Calculated properties

## CaRbCl$_{3}$(11-20) surface (space group R3c), 11.3 Å film
GGA-PBEsol results
surface energy γ: 0.27 J/m²